With r²SCAN, we obtain for AlCV₂ (#194) (MAX-phase structure, in tension along [2-1-10], other stresses relaxed) (remark: run without spin, though a magnetic state lies lower at the highest stress) a distance between the Al-Al neighbours that the load stretches most (at 12.5% tensile strain) of 3.245 Å, a distance between the Al-Al neighbours that the load stretches most (at 15% tensile strain) of 3.317 Å and a distance between the Al-Al neighbours that the load stretches most (at 17.5% tensile strain) of 3.389 Å.